Relaxed structures from a DFT study of the reaction O-GaEt2* + H2 → O-GaHEt* + C2H6 (co-reactant's ligand exchange; following O-H* + GaEt3 → O-GaEt2* + C2H6; the grafted Ga is bonded to one O and one OH of the surface) on α-cristobalite SiO2(101) with 4.9 single silanols per nm²

They can include metastable forms, forms that only their symmetry keeps from distorting, and reference structures, such as a clean host or a free molecule. Many lattices were held, and may come from another functional. Learned potentials proposed many of the starting structures, and made any amorphous part.

A slab (4 C, 1 Ga, 27 H, 64 O and 32 Si atoms), relaxed in r2SCAN+rVV10 with the first 40 atoms held:
128
Lattice="12.8567 0 0 -2.0524 12.6918 0 0 0 25" pbc="T T F"
H 7.08 2.814 6
H 3.353 5.987 6
H -0.375 9.16 6
H 8.755 12.333 6
H 1.73 0.184 6.474
H 10.859 3.357 6.474
H 7.132 6.53 6.474
H 3.405 9.703 6.474
O 5.86 1.102 7.332
O 2.133 4.275 7.332
O 11.262 7.448 7.332
O 7.535 10.621 7.332
Si 6.589 2.542 7.355
Si 2.862 5.715 7.355
Si -0.866 8.888 7.355
Si 8.264 12.061 7.355
Si 2.254 0.295 7.843
O 9.267 0.518 7.774
Si 11.383 3.467 7.843
O 5.539 3.691 7.774
Si 7.656 6.64 7.843
O 1.812 6.864 7.774
Si 3.929 9.813 7.843
O 10.941 10.037 7.774
O 0 2.816 7.898
O 9.129 5.989 7.898
O 5.402 9.162 7.898
O 1.675 12.335 7.898
Si 5.232 0.017 8.345
O 2.383 1.84 8.29
Si 1.505 3.19 8.345
O 11.512 5.013 8.29
Si 10.634 6.363 8.345
O 7.785 8.186 8.29
Si 6.907 9.536 8.345
O 4.058 11.358 8.29
O 7.806 2.577 8.414
O 4.078 5.75 8.414
O 0.351 8.923 8.414
O 9.481 12.096 8.414
Si 9.106 1.72 8.851
O 10.409 2.676 8.865
Si 5.378 4.891 8.854
O 6.681 5.847 8.866
Si 1.651 8.067 8.858
O 2.956 9.019 8.865
Si 10.775 11.238 8.85
O -0.773 12.187 8.868
O 5.274 0.626 9.837
O 1.538 3.826 9.827
O 10.666 7.002 9.824
O 6.923 10.18 9.824
O 8.912 1.153 10.35
O 10.515 10.673 10.34
O 5.183 4.316 10.353
O 1.465 7.52 10.37
O 0.097 2.127 11.215
O 9.192 5.327 11.212
O 5.476 8.501 11.226
Si 4.607 0.378 11.283
Si 0.872 3.551 11.265
Si 9.985 6.74 11.257
Si 6.257 9.923 11.266
O 1.754 11.664 11.272
O 3.592 1.602 11.578
O -0.158 4.751 11.603
O 8.967 7.945 11.594
O 5.238 11.121 11.628
Si 9.39 1.362 11.883
Si 5.649 4.518 11.892
Si 1.914 7.72 11.916
Si 11.038 10.844 11.861
O -0.353 10.199 11.99
O 10.863 0.746 12.115
O 7.127 3.919 12.137
O 3.394 7.126 12.171
O 9.513 2.927 12.271
O 5.757 6.084 12.273
O -1.686 12.402 12.282
O 5.755 0.401 12.425
Si 12.411 1.105 12.36
O 2.023 3.561 12.403
Si 8.674 4.302 12.365
O 11.14 6.74 12.392
Si 4.951 7.477 12.376
O 1.994 9.268 12.366
O 7.424 9.932 12.388
Si 1.151 10.658 12.401
Si 3.353 2.699 12.744
Si -0.393 5.878 12.743
Si 8.738 9.063 12.746
O 8.341 0.585 12.829
O 4.602 3.726 12.84
O 0.869 6.885 12.838
O 10.013 10.055 12.842
Si 5.04 12.248 12.782
O -0.232 1.825 13.811
O 8.901 5.017 13.817
O 5.209 8.175 13.829
O 1.205 11.377 13.832
H 3.268 0.979 14.149
O 3.051 1.924 14.146
H 6.129 8.171 14.138
H 0.658 1.744 14.184
H 9.805 4.967 14.16
O -0.728 5.153 14.165
O 8.393 8.323 14.158
O 4.859 11.55 14.236
H -0.413 4.247 14.275
H 8.695 7.411 14.258
H 4.919 10.588 14.268
H 3.233 9.148 14.86
H -1.337 12.171 15.028
H 1.363 7.53 15.416
Ga 1.307 10.637 15.53
C 2.661 9.256 15.783
H 3.077 12.41 15.827
H 1.633 0.613 16.02
C -1.011 12.385 16.049
C 2.044 7.911 16.183
H 2.818 7.15 16.325
H 2.532 12.675 16.274
H 3.361 9.6 16.553
C -0.205 11.224 16.625
H -1.908 12.591 16.641
H -0.842 10.334 16.729
H 1.479 7.98 17.118
H 0.155 11.447 17.635

A slab (4 C, 1 Ga, 27 H, 64 O and 32 Si atoms), relaxed in r2SCAN+rVV10 with the first 40 atoms held:
128
Lattice="12.8567 0 0 -2.0524 12.6918 0 0 0 25" pbc="T T F"
H 7.08 2.814 6
H 3.353 5.987 6
H -0.375 9.16 6
H 8.755 12.333 6
H 1.73 0.184 6.474
H 10.859 3.357 6.474
H 7.132 6.53 6.474
H 3.405 9.703 6.474
O 5.86 1.102 7.332
O 2.133 4.275 7.332
O 11.262 7.448 7.332
O 7.535 10.621 7.332
Si 6.589 2.542 7.355
Si 2.862 5.715 7.355
Si -0.866 8.888 7.355
Si 8.264 12.061 7.355
Si 2.254 0.295 7.843
O 9.267 0.518 7.774
Si 11.383 3.467 7.843
O 5.539 3.691 7.774
Si 7.656 6.64 7.843
O 1.812 6.864 7.774
Si 3.929 9.813 7.843
O 10.941 10.037 7.774
O 0 2.816 7.898
O 9.129 5.989 7.898
O 5.402 9.162 7.898
O 1.675 12.335 7.898
Si 5.232 0.017 8.345
O 2.383 1.84 8.29
Si 1.505 3.19 8.345
O 11.512 5.013 8.29
Si 10.634 6.363 8.345
O 7.785 8.186 8.29
Si 6.907 9.536 8.345
O 4.058 11.358 8.29
O 7.806 2.577 8.414
O 4.078 5.75 8.414
O 0.351 8.923 8.414
O 9.481 12.096 8.414
Si 9.105 1.719 8.854
O 10.408 2.675 8.868
Si 5.379 4.894 8.853
O 6.682 5.849 8.866
Si 1.651 8.065 8.855
O 2.955 9.02 8.865
Si 10.781 11.238 8.853
O -0.775 12.196 8.865
O 5.231 0.661 9.826
O 1.521 3.827 9.826
O 10.647 7.001 9.827
O 6.943 10.191 9.816
O 1.466 7.479 10.349
O 10.579 10.654 10.345
O 8.907 1.145 10.357
O 5.194 4.336 10.359
O 0.03 2.185 11.238
O 9.195 5.336 11.25
O 5.456 8.514 11.184
Si 6.248 9.926 11.238
O 1.691 11.711 11.235
Si 4.534 0.426 11.263
Si 0.832 3.595 11.262
Si 9.972 6.76 11.267
O 3.558 1.661 11.616
O -0.176 4.817 11.58
O 8.946 7.964 11.596
O 5.214 11.127 11.561
Si 9.374 1.347 11.896
Si 5.65 4.558 11.898
Si 1.918 7.727 11.888
Si 11.059 10.87 11.879
O -0.339 10.246 12.133
O 10.844 0.744 12.155
O 7.118 3.946 12.169
O 3.395 7.123 12.165
O 2.039 9.292 12.23
O -1.687 12.443 12.234
O 9.47 2.908 12.288
O 5.772 6.126 12.279
O 5.721 0.437 12.379
Si 12.396 1.128 12.375
O 1.979 3.613 12.403
Si 8.67 4.307 12.396
O 11.128 6.794 12.4
Si 4.943 7.506 12.356
O 7.387 9.951 12.385
Si 1.205 10.675 12.411
Si -0.4 5.931 12.739
Si 8.72 9.097 12.736
Si 4.983 12.26 12.684
O 8.317 0.534 12.832
Si 3.319 2.781 12.768
O 4.586 3.788 12.838
O 0.865 6.934 12.832
O 9.983 10.098 12.819
O -0.223 1.808 13.837
O 5.213 8.266 13.784
O 1.464 11.343 13.824
O 8.92 4.995 13.853
H 6.121 8.194 14.119
H 4.928 10.53 14.14
O 4.622 11.453 14.099
H 0.664 1.701 14.211
O 2.98 2.108 14.204
H 9.835 4.961 14.173
O -0.75 5.195 14.15
O 8.36 8.387 14.159
H -0.346 4.334 14.316
H 8.765 7.532 14.346
H 3.619 1.496 14.603
H 2.992 8.428 14.881
H -1.062 9.602 14.93
H 10.38 11.717 15.041
H -0.75 12.075 15.12
Ga 2.707 11.59 15.163
H 4.825 0.434 15.449
H 1.349 8.823 15.375
C -1.576 11.586 15.646
C 2.379 8.734 15.73
C -1.272 10.112 15.874
H 10.742 9.599 16.345
C 2.884 10.042 16.341
H 2.406 7.917 16.459
H -0.401 9.979 16.521
H -1.738 12.114 16.59
H 3.932 9.953 16.65
H 2.328 10.282 17.255

A slab (4 C, 1 Ga, 27 H, 64 O and 32 Si atoms), relaxed in r2SCAN+rVV10 with the first 40 atoms held:
128
Lattice="12.8567 0 0 -2.0524 12.6918 0 0 0 25" pbc="T T F"
H 7.08 2.814 6
H 3.353 5.987 6
H -0.375 9.16 6
H 8.755 12.333 6
H 1.73 0.184 6.474
H 10.859 3.357 6.474
H 7.132 6.53 6.474
H 3.405 9.703 6.474
O 5.86 1.102 7.332
O 2.133 4.275 7.332
O 11.262 7.448 7.332
O 7.535 10.621 7.332
Si 6.589 2.542 7.355
Si 2.862 5.715 7.355
Si -0.866 8.888 7.355
Si 8.264 12.061 7.355
Si 2.254 0.295 7.843
O 9.267 0.518 7.774
Si 11.383 3.467 7.843
O 5.539 3.691 7.774
Si 7.656 6.64 7.843
O 1.812 6.864 7.774
Si 3.929 9.813 7.843
O 10.941 10.037 7.774
O 0 2.816 7.898
O 9.129 5.989 7.898
O 5.402 9.162 7.898
O 1.675 12.335 7.898
Si 5.232 0.017 8.345
O 2.383 1.84 8.29
Si 1.505 3.19 8.345
O 11.512 5.013 8.29
Si 10.634 6.363 8.345
O 7.785 8.186 8.29
Si 6.907 9.536 8.345
O 4.058 11.358 8.29
O 7.806 2.577 8.414
O 4.078 5.75 8.414
O 0.351 8.923 8.414
O 9.481 12.096 8.414
Si 9.103 1.718 8.856
O 10.407 2.673 8.867
Si 5.377 4.892 8.857
O 6.682 5.846 8.866
Si 1.652 8.069 8.86
O 2.959 9.018 8.864
Si 10.78 11.238 8.855
O -0.775 12.195 8.864
O 5.267 0.663 9.818
O 1.516 3.829 9.825
O 10.646 6.991 9.83
O 6.944 10.184 9.817
O 8.896 1.149 10.359
O 5.174 4.334 10.362
O 1.463 7.54 10.377
O 10.575 10.665 10.352
Si 4.544 0.406 11.232
O 0.004 2.199 11.235
O 5.47 8.494 11.19
Si 6.246 9.917 11.236
O 1.695 11.693 11.172
Si 0.823 3.599 11.259
O 9.17 5.336 11.252
Si 9.96 6.754 11.266
O 3.546 1.639 11.531
O 5.204 11.114 11.545
O -0.167 4.834 11.58
O 8.942 7.97 11.585
Si 9.342 1.349 11.905
Si 5.606 4.534 11.913
Si 1.894 7.781 11.924
Si 11.037 10.889 11.892
O 10.817 0.76 12.167
O 7.085 3.947 12.178
O 3.371 7.182 12.196
O -0.351 10.294 12.154
O -1.72 12.463 12.249
O 9.431 2.91 12.304
O 5.705 6.099 12.31
O 2.001 9.338 12.332
O 5.706 0.411 12.371
Si 12.366 1.15 12.379
O 1.977 3.596 12.393
Si 8.635 4.312 12.401
O 11.109 6.784 12.405
Si 4.932 7.511 12.373
O 7.385 9.955 12.383
Si 1.187 10.746 12.413
Si 3.293 2.709 12.723
Si -0.408 5.937 12.745
Si 8.713 9.093 12.733
Si 4.965 12.229 12.689
O 8.291 0.52 12.832
O 4.553 3.723 12.839
O 0.84 6.961 12.844
O 9.973 10.099 12.83
O -0.246 1.843 13.836
O 5.233 8.277 13.791
O 1.456 11.566 13.76
O 8.878 5.015 13.854
H 3.195 0.954 14.095
O 2.953 1.898 14.091
H 6.147 8.21 14.112
O 8.347 8.36 14.145
H 4.921 10.457 14.075
O 4.623 11.385 14.081
H 0.654 1.754 14.185
H 9.787 4.975 14.186
O -0.739 5.186 14.153
H -0.387 4.295 14.275
H 8.705 7.476 14.292
H 5.691 1.668 14.713
H 3.128 8.822 14.951
H 0.601 9.038 14.966
H -0.698 11.906 15.12
Ga 2.67 11.318 15.197
H -1.284 12.102 15.54
H 6.935 0.896 15.697
C 5.925 1.313 15.721
C 2.622 9.425 15.709
C 1.177 8.945 15.892
C 4.903 0.29 16.224
H 1.137 7.892 16.189
H 3.911 0.75 16.291
H 5.954 2.197 16.367
H 3.19 9.291 16.636
H 0.647 9.519 16.658
H 3.106 12.677 17.246

A slab (4 C, 1 Ga, 27 H, 64 O and 32 Si atoms), relaxed in r2SCAN+rVV10 with the first 40 atoms held:
128
Lattice="12.8567 0 0 -2.0524 12.6918 0 0 0 25" pbc="T T F"
H 7.08 2.814 6
H 3.353 5.987 6
H -0.375 9.16 6
H 8.755 12.333 6
H 1.73 0.184 6.474
H 10.859 3.357 6.474
H 7.132 6.53 6.474
H 3.405 9.703 6.474
O 5.86 1.102 7.332
O 2.133 4.275 7.332
O 11.262 7.448 7.332
O 7.535 10.621 7.332
Si 6.589 2.542 7.355
Si 2.862 5.715 7.355
Si -0.866 8.888 7.355
Si 8.264 12.061 7.355
Si 2.254 0.295 7.843
O 9.267 0.518 7.774
Si 11.383 3.467 7.843
O 5.539 3.691 7.774
Si 7.656 6.64 7.843
O 1.812 6.864 7.774
Si 3.929 9.813 7.843
O 10.941 10.037 7.774
O 0 2.816 7.898
O 9.129 5.989 7.898
O 5.402 9.162 7.898
O 1.675 12.335 7.898
Si 5.232 0.017 8.345
O 2.383 1.84 8.29
Si 1.505 3.19 8.345
O 11.512 5.013 8.29
Si 10.634 6.363 8.345
O 7.785 8.186 8.29
Si 6.907 9.536 8.345
O 4.058 11.358 8.29
O 7.806 2.577 8.414
O 4.078 5.75 8.414
O 0.351 8.923 8.414
O 9.481 12.096 8.414
Si 9.104 1.719 8.855
O 10.407 2.674 8.867
Si 5.377 4.891 8.857
O 6.681 5.846 8.867
Si 1.652 8.069 8.86
O 2.959 9.018 8.864
Si 10.78 11.238 8.854
O -0.776 12.195 8.864
O 5.267 0.663 9.817
O 1.514 3.833 9.823
O 10.645 6.991 9.831
O 6.943 10.18 9.82
O 8.904 1.147 10.358
O 5.173 4.329 10.361
O 1.458 7.546 10.379
O 10.579 10.665 10.352
Si 4.545 0.404 11.232
O 0.008 2.199 11.233
O 5.471 8.491 11.198
Si 6.246 9.915 11.241
O 1.704 11.686 11.177
Si 0.823 3.603 11.257
O 9.162 5.341 11.253
Si 9.957 6.757 11.266
O 3.542 1.633 11.528
O -0.17 4.834 11.581
O 8.943 7.976 11.584
O 5.208 11.115 11.551
Si 9.35 1.352 11.903
Si 5.605 4.525 11.911
Si 1.893 7.781 11.927
Si 11.043 10.89 11.89
O 10.823 0.765 12.176
O 7.084 3.94 12.177
O 3.368 7.174 12.188
O -0.346 10.293 12.154
O -1.713 12.463 12.25
O 9.438 2.915 12.296
O 5.702 6.09 12.307
O 2.003 9.335 12.346
O 5.71 0.417 12.368
Si 12.374 1.152 12.38
O 1.978 3.6 12.389
Si 8.634 4.312 12.399
O 11.106 6.784 12.406
Si 4.928 7.501 12.374
O 7.384 9.953 12.391
Si 1.191 10.746 12.422
Si 3.288 2.705 12.718
Si -0.411 5.939 12.745
Si 8.718 9.097 12.735
Si 4.97 12.237 12.688
O 8.296 0.526 12.83
O 4.555 3.712 12.839
O 0.838 6.961 12.845
O 9.976 10.105 12.829
O -0.225 1.84 13.837
O 5.216 8.256 13.797
O 1.456 11.572 13.767
O 8.876 5.007 13.855
H 3.174 0.947 14.086
O 2.931 1.891 14.081
H 6.124 8.196 14.134
O 8.366 8.365 14.149
H 4.954 10.494 14.118
O 4.626 11.41 14.088
H 0.691 1.794 14.152
H 9.785 4.967 14.186
O -0.745 5.19 14.154
H -0.383 4.305 14.286
H 8.731 7.484 14.301
H 5.66 1.707 14.648
H 3.181 8.867 14.994
H 0.644 9.047 14.983
Ga 2.68 11.355 15.199
H 6.935 0.971 15.615
C 5.919 1.373 15.656
C 2.653 9.468 15.74
C 1.218 8.959 15.911
H 6.642 9.821 16.039
C 4.925 0.344 16.2
H 1.196 7.904 16.203
H 3.931 0.796 16.294
H 5.952 2.267 16.286
H 5.963 9.601 16.254
H 3.211 9.356 16.677
H 0.673 9.519 16.678
H 5.215 0.054 17.217

A slab (4 C, 1 Ga, 27 H, 64 O and 32 Si atoms), relaxed in r2SCAN+rVV10 with the first 40 atoms held:
128
Lattice="12.8567 0 0 -2.0524 12.6918 0 0 0 25" pbc="T T F"
H 7.08 2.814 6
H 3.353 5.987 6
H -0.375 9.16 6
H 8.755 12.333 6
H 1.73 0.184 6.474
H 10.859 3.357 6.474
H 7.132 6.53 6.474
H 3.405 9.703 6.474
O 5.86 1.102 7.332
O 2.133 4.275 7.332
O 11.262 7.448 7.332
O 7.535 10.621 7.332
Si 6.589 2.542 7.355
Si 2.862 5.715 7.355
Si -0.866 8.888 7.355
Si 8.264 12.061 7.355
Si 2.254 0.295 7.843
O 9.267 0.518 7.774
Si 11.383 3.467 7.843
O 5.539 3.691 7.774
Si 7.656 6.64 7.843
O 1.812 6.864 7.774
Si 3.929 9.813 7.843
O 10.941 10.037 7.774
O 0 2.816 7.898
O 9.129 5.989 7.898
O 5.402 9.162 7.898
O 1.675 12.335 7.898
Si 5.232 0.017 8.345
O 2.383 1.84 8.29
Si 1.505 3.19 8.345
O 11.512 5.013 8.29
Si 10.634 6.363 8.345
O 7.785 8.186 8.29
Si 6.907 9.536 8.345
O 4.058 11.358 8.29
O 7.806 2.577 8.414
O 4.078 5.75 8.414
O 0.351 8.923 8.414
O 9.481 12.096 8.414
Si 9.104 1.718 8.856
O 10.407 2.673 8.867
Si 5.377 4.892 8.857
O 6.682 5.846 8.866
Si 1.652 8.07 8.86
O 2.959 9.018 8.864
Si 10.78 11.238 8.855
O -0.775 12.195 8.864
O 5.266 0.662 9.818
O 1.515 3.831 9.823
O 10.645 6.99 9.831
O 6.943 10.183 9.818
O 8.9 1.149 10.36
O 5.172 4.334 10.363
O 1.462 7.546 10.378
O 10.575 10.668 10.354
Si 4.544 0.403 11.233
O 0.012 2.191 11.229
O 5.471 8.49 11.192
Si 6.246 9.915 11.237
O 1.7 11.687 11.179
Si 0.822 3.597 11.256
O 9.167 5.334 11.25
Si 9.959 6.752 11.266
O 3.545 1.635 11.531
O 5.204 11.111 11.546
O -0.175 4.826 11.578
O 8.941 7.968 11.584
Si 9.343 1.348 11.906
Si 5.604 4.531 11.913
Si 1.893 7.781 11.927
Si 11.039 10.887 11.894
O 10.82 0.765 12.173
O 7.083 3.945 12.178
O 3.37 7.18 12.194
O -0.349 10.292 12.152
O 9.43 2.91 12.305
O 5.702 6.096 12.313
O 2 9.336 12.346
O -1.721 12.458 12.261
O 5.709 0.412 12.368
Si 12.37 1.15 12.38
O 1.976 3.598 12.389
Si 8.633 4.311 12.4
O 11.108 6.779 12.405
Si 4.93 7.508 12.374
O 7.386 9.953 12.383
Si 1.187 10.746 12.422
Si 3.289 2.708 12.719
Si -0.41 5.931 12.743
Si 8.713 9.09 12.734
Si 4.966 12.227 12.69
O 8.293 0.516 12.831
O 4.552 3.718 12.839
O 0.839 6.953 12.839
O 9.975 10.094 12.83
O -0.234 1.851 13.833
O 5.227 8.274 13.793
O 1.449 11.572 13.767
O 8.876 5.016 13.852
H 3.178 0.952 14.09
O 2.935 1.895 14.085
H 6.142 8.212 14.114
O 8.345 8.358 14.145
H 4.908 10.455 14.076
O 4.62 11.387 14.082
H 0.681 1.803 14.153
H 9.784 4.975 14.186
O -0.738 5.179 14.151
H -0.402 4.281 14.264
H 8.703 7.473 14.293
H 5.694 1.712 14.626
H 0.738 8.938 14.832
H 3.266 8.893 15.113
Ga 2.661 11.363 15.21
H 6.966 0.943 15.576
C 5.959 1.369 15.629
C 1.216 8.9 15.814
C 2.632 9.485 15.781
H 1.224 7.85 16.123
C 4.95 0.362 16.185
H 3.965 0.832 16.286
H 6.02 2.261 16.261
H 0.565 9.439 16.509
H 3.094 9.42 16.773
H 5.24 0.072 17.202
H 0.568 11.678 18.023
H 1.124 11.268 18.299

A slab (4 C, 1 Ga, 27 H, 64 O and 32 Si atoms), relaxed in r2SCAN+rVV10 with the first 40 atoms held:
128
Lattice="12.8567 0 0 -2.0524 12.6918 0 0 0 25" pbc="T T F"
H 7.08 2.814 6
H 3.353 5.987 6
H -0.375 9.16 6
H 8.755 12.333 6
H 1.73 0.184 6.474
H 10.859 3.357 6.474
H 7.132 6.53 6.474
H 3.405 9.703 6.474
O 5.86 1.102 7.332
O 2.133 4.275 7.332
O 11.262 7.448 7.332
O 7.535 10.621 7.332
Si 6.589 2.542 7.355
Si 2.862 5.715 7.355
Si -0.866 8.888 7.355
Si 8.264 12.061 7.355
Si 2.254 0.294 7.843
O 9.266 0.518 7.774
Si 11.383 3.467 7.843
O 5.539 3.691 7.774
Si 7.656 6.64 7.843
O 1.812 6.864 7.774
Si 3.929 9.813 7.843
O 10.942 10.037 7.774
O 0 2.816 7.898
O 9.129 5.989 7.898
O 5.402 9.162 7.898
O 1.675 12.335 7.898
Si 5.232 0.017 8.345
O 2.383 1.84 8.29
Si 1.505 3.19 8.345
O 11.512 5.013 8.29
Si 10.634 6.363 8.345
O 7.785 8.186 8.29
Si 6.907 9.536 8.345
O 4.058 11.358 8.29
O 7.806 2.577 8.414
O 4.078 5.75 8.414
O 0.351 8.923 8.414
O 9.48 12.096 8.414
Si 9.104 1.717 8.856
O 10.407 2.673 8.867
Si 5.378 4.892 8.858
O 6.681 5.847 8.867
Si 1.653 8.07 8.859
O 2.96 9.019 8.865
Si 10.78 11.238 8.854
O -0.776 12.195 8.865
O 5.271 0.667 9.816
O 1.514 3.83 9.825
O 10.641 6.991 9.831
O 6.944 10.187 9.816
O 10.577 10.662 10.349
O 8.9 1.14 10.356
O 5.177 4.336 10.365
O 1.464 7.544 10.378
Si 4.546 0.411 11.23
O -0.003 2.211 11.243
O 5.478 8.493 11.192
Si 6.247 9.919 11.236
O 1.696 11.698 11.167
Si 0.822 3.608 11.262
O 9.168 5.344 11.268
Si 9.959 6.761 11.271
O 3.548 1.644 11.527
O 5.2 11.112 11.544
O -0.159 4.849 11.584
O 8.946 7.98 11.592
Si 9.345 1.343 11.902
Si 5.609 4.534 11.916
Si 1.9 7.79 11.924
Si 11.043 10.894 11.886
O 10.82 0.756 12.172
O 7.086 3.947 12.187
O 3.375 7.188 12.195
O -0.347 10.294 12.152
O -1.709 12.469 12.234
O 9.433 2.907 12.292
O 5.705 6.098 12.315
O 2.009 9.347 12.331
O 5.707 0.414 12.369
Si 12.369 1.151 12.381
O 1.979 3.601 12.394
Si 8.639 4.307 12.408
O 11.113 6.796 12.406
Si 4.936 7.512 12.375
O 7.386 9.965 12.383
Si 1.19 10.752 12.409
Si 3.293 2.711 12.72
Si -0.403 5.954 12.747
Si 8.716 9.109 12.736
Si 4.965 12.229 12.688
O 8.292 0.517 12.83
O 4.554 3.723 12.842
O 0.845 6.975 12.848
O 9.978 10.112 12.83
O -0.237 1.824 13.844
O 5.234 8.279 13.793
O 1.455 11.576 13.755
O 8.89 4.987 13.869
H 3.188 0.95 14.085
O 2.949 1.895 14.085
H 6.147 8.212 14.117
H 4.915 10.459 14.076
O 4.619 11.387 14.08
H 0.671 1.751 14.175
H 9.804 4.955 14.188
O -0.742 5.21 14.157
O 8.345 8.393 14.153
H -0.345 4.345 14.316
H 8.759 7.544 14.351
H 5.693 1.672 14.682
H 3.111 8.838 14.95
H 0.58 9.081 14.976
Ga 2.667 11.334 15.195
H -0.685 11.884 15.177
H 6.942 0.913 15.67
C 5.931 1.329 15.692
C 2.61 9.442 15.712
H -1.217 12.099 15.654
C 1.163 8.969 15.896
C 4.912 0.312 16.212
H 1.117 7.912 16.176
H 3.922 0.775 16.287
H 5.962 2.22 16.328
H 3.179 9.302 16.637
H 0.642 9.534 16.675
H 5.177 0.012 17.233

A slab (2 C, 1 Ga, 21 H, 64 O and 32 Si atoms), relaxed in r2SCAN+rVV10 with the first 40 atoms held:
120
Lattice="12.8567 0 0 -2.0524 12.6918 0 0 0 25" pbc="T T F"
H 7.08 2.814 6
H 3.353 5.987 6
H -0.375 9.16 6
H 8.755 12.333 6
H 1.73 0.184 6.474
H 10.859 3.357 6.474
H 7.132 6.53 6.474
H 3.405 9.703 6.474
O 5.86 1.102 7.332
O 2.133 4.275 7.332
O 11.262 7.448 7.332
O 7.535 10.621 7.332
Si 6.589 2.542 7.355
Si 2.862 5.715 7.355
Si -0.866 8.888 7.355
Si 8.264 12.061 7.355
Si 2.254 0.295 7.843
O 9.267 0.518 7.774
Si 11.383 3.467 7.843
O 5.539 3.691 7.774
Si 7.656 6.64 7.843
O 1.812 6.864 7.774
Si 3.929 9.813 7.843
O 10.941 10.037 7.774
O 0 2.816 7.898
O 9.129 5.989 7.898
O 5.402 9.162 7.898
O 1.675 12.335 7.898
Si 5.232 0.017 8.345
O 2.383 1.84 8.29
Si 1.505 3.19 8.345
O 11.512 5.013 8.29
Si 10.634 6.363 8.345
O 7.785 8.186 8.29
Si 6.907 9.536 8.345
O 4.058 11.358 8.29
O 7.806 2.577 8.414
O 4.078 5.75 8.414
O 0.351 8.923 8.414
O 9.481 12.096 8.414
Si 9.106 1.719 8.855
O 10.408 2.675 8.867
Si 5.379 4.895 8.853
O 6.682 5.849 8.865
Si 1.65 8.066 8.854
O 2.956 9.019 8.865
Si 10.78 11.237 8.854
O -0.775 12.194 8.865
O 5.232 0.662 9.826
O 1.523 3.826 9.827
O 10.653 7.005 9.824
O 6.947 10.182 9.819
O 10.572 10.656 10.347
O 8.914 1.147 10.358
O 5.192 4.342 10.361
O 1.456 7.487 10.35
O 0.055 2.165 11.241
O 9.201 5.331 11.233
O 5.461 8.511 11.201
Si 6.258 9.921 11.243
O 1.713 11.693 11.232
Si 4.542 0.416 11.264
Si 0.842 3.583 11.264
Si 9.977 6.756 11.261
O 3.558 1.643 11.624
O -0.176 4.797 11.587
O 8.947 7.956 11.592
O 5.228 11.13 11.556
Si 9.385 1.352 11.897
Si 5.653 4.557 11.9
Si 1.916 7.719 11.888
Si 11.061 10.855 11.881
O 3.392 7.107 12.14
O -0.331 10.235 12.107
O 10.854 0.75 12.158
O 7.123 3.949 12.159
O 9.478 2.913 12.29
O 5.769 6.122 12.295
O 2.042 9.279 12.259
O -1.687 12.423 12.254
O 5.733 0.438 12.376
Si 12.409 1.117 12.382
O 1.991 3.609 12.402
Si 8.675 4.311 12.387
O 11.132 6.782 12.393
Si 4.933 7.5 12.363
O 7.397 9.946 12.39
Si 1.206 10.667 12.41
Si -0.4 5.918 12.739
Si 8.725 9.081 12.741
Si 4.997 12.262 12.678
O 8.327 0.539 12.832
Si 3.326 2.771 12.77
O 4.596 3.773 12.838
O 0.869 6.916 12.83
O 9.995 10.076 12.827
O -0.204 1.797 13.843
O 8.92 5.012 13.839
O 5.165 8.259 13.799
O 1.447 11.353 13.818
H 4.93 10.525 14.124
O 4.638 11.454 14.089
H 0.7 1.733 14.186
O 2.981 2.106 14.209
H 9.831 4.973 14.167
O -0.753 5.189 14.154
H 6.062 8.182 14.159
O 8.363 8.358 14.156
H -0.355 4.327 14.322
H 8.729 7.478 14.31
H 3.599 1.467 14.598
Ga 2.723 11.548 15.138
H 4.821 0.378 15.492
H 2.977 9.086 15.507
C 2.99 9.934 16.202
H 5.165 9.965 16.447
H 2.101 9.819 16.833
C 4.257 9.917 17.056
H 4.326 9.003 17.655
H 4.295 10.764 17.747
